First-principles data

When hexagonal holmium(III) hydroxide is calculated with r2SCAN, the cV(298 K) is 0.501 J/(g K). We ran r2SCAN on dysprosium tantalate (DyTaO4) [C2/c] and found that its cV(298 K) is 0.278 J/(g K). We ran r2SCAN on KBeF3 [P212121] and found that its cV(298 K) is 0.912 J/(g K). We ran r2SCAN+rVV10 on RbLiSe [P4/nmm] and found that its cV(298 K) is 0.408 J/(g K). We ran r2SCAN on CsIOF4 [Pnma] and found that its cV(298 K) is 0.426 J/(g K). When Cd4ZnS5 [R3m] is calculated with r2SCAN, the cV(298 K) is 0.341 J/(g K). When lanthanum oxybromide (LaOBr) [P4/nmm] is calculated with r2SCAN, the cV(298 K) is 0.288 J/(g K). When Hf2ZrPt4Sb4 [I-42m] is calculated with r2SCAN, the cV(298 K) is 0.154 J/(g K). When BiZn2SbO6 [R3] is calculated with r2SCAN, the cV(298 K) is 0.356 J/(g K). When cobalt(II) carbonate (CoCO3) [R-3c] is calculated with r2SCAN+U, the cV(298 K) is 0.643 J/(g K). We ran r2SCAN on SrZnB2O5 [C2] and found that its cV(298 K) is 0.568 J/(g K). When Bi12FeO20 [I222] is calculated with r2SCAN+U, the cV(298 K) is 0.241 J/(g K).